First-principles data

WC run on Pb2CdSeTe2 (space group P3m1), (11-20) surface, 8.7 Å film finished: IP = 4.80 eV